CH₂C adsorbed on the Ir(100) surface by rev-vdW-DF2 -> net Bader charge on the adsorbate -0.39 e, work function change on adsorption (one adsorbate per 1.19 nm²) -0.32 eV, highest harmonic wavenumber of the adsorbate 3075 cm-1
RuF adsorbed on the Ru/Si-terminated (110) facet of RuSi with CsCl-type structure at an F precoverage of 4.1 per nm², 0.97 nm² of surface per periodic cell by rev-vdW-DF2 -> net Bader charge on the adsorbate -0.69 e, work function change on adsorption 0.45 eV, highest harmonic wavenumber of the adsorbate 631 cm-1
NH₂NH(ads) on Rh(111) with an initial EtCp coverage of 1.9 per nm², 1.57 nm² of surface per periodic cell by rev-vdW-DF2 -> net Bader charge on the adsorbate -0.20 e, work function change on adsorption -0.27 eV, highest harmonic wavenumber of the adsorbate 3360 cm-1
CH₃C(CH₂)CH₃ on Mo(110) with 23.2 preadsorbed B atoms per nm², 1.12 nm² of surface per periodic cell by rev-vdW-DF2 -> net Bader charge on the adsorbate -0.75 e, work function change on adsorption -0.53 eV, highest harmonic wavenumber of the adsorbate 3009 cm-1
Zr(CH3CH(CH2)CH3)Cp2Cl adsorbed on Al-terminated D023-ZrAl3(110) by rev-vdW-DF2 -> net Bader charge on the adsorbate -0.17 e, work function change on adsorption (one adsorbate per 2.45 nm²) -0.79 eV, highest harmonic wavenumber of the adsorbate 3161 cm-1
RhCl2 adsorbed on Al/Rh-terminated RhAl(110) precovered with 7.9 CH per nm², 1.01 nm² cell by rev-vdW-DF2 (remark: the surface itself rearranges; the search may have missed a lower arrangement of the layer) -> net Bader charge on the adsorbate -1.62 e, work function change on adsorption 0.60 eV, highest harmonic wavenumber of the adsorbate 305 cm-1
CH₂CH(CH₂)N(ads) on NiAl(100) with Al termination by rev-vdW-DF2 -> net Bader charge on the adsorbate -2.76 e, work function change on adsorption (one adsorbate per 1.0 nm²) 0.01 eV, highest harmonic wavenumber of the adsorbate 2968 cm-1
Al(CH₃)₂ on the Al-terminated RuAl(100) surface with a precoverage of 3.1 Cp per nm², 1.61 nm² of surface per periodic cell by rev-vdW-DF2 (remark: an adsorbed state may be short-lived) -> net Bader charge on the adsorbate 0.78 e, work function change on adsorption -0.21 eV, highest harmonic wavenumber of the adsorbate 2998 cm-1
CHC(O)CHC(O)O adsorbed on the Pt(111) surface by rev-vdW-DF2 -> net Bader charge on the adsorbate -0.69 e, work function change on adsorption (one adsorbate per 1.29 nm²) 0.35 eV, highest harmonic wavenumber of the adsorbate 3012 cm-1
Co(CO)₃(NO) on the Al/Co-terminated (110) surface of CoAl at an initial CO coverage of 4.4 nm⁻², 0.91 nm² of surface per periodic cell by rev-vdW-DF2 -> net Bader charge on the adsorbate -1.57 e, work function change on adsorption 0.02 eV, highest harmonic wavenumber of the adsorbate 2050 cm-1
SiH₂Cl₂ coadsorbed with a pre-existing C₆H₆ adlayer (1.7 per nm²) on Si-terminated C54-TiSi₂(111), 1.82 nm² of surface per periodic cell by rev-vdW-DF2 (remark: it may split as it lands) -> net Bader charge on the adsorbate -0.71 e, work function change on adsorption 0.42 eV, highest harmonic wavenumber of the adsorbate 2067 cm-1
NbBr₅ on Si-terminated NbSi₂(101̄2) with 3.3 preadsorbed N(CH₃)₂ per nm², 1.53 nm² of surface per periodic cell by rev-vdW-DF2 (remark: the layer rearranges into a higher form than its reference, and a lower one may exist; it may split as it lands; the search may have missed a lower arrangement of the layer) -> net Bader charge on the adsorbate -1.07 e, work function change on adsorption 0.79 eV, highest harmonic wavenumber of the adsorbate 250 cm-1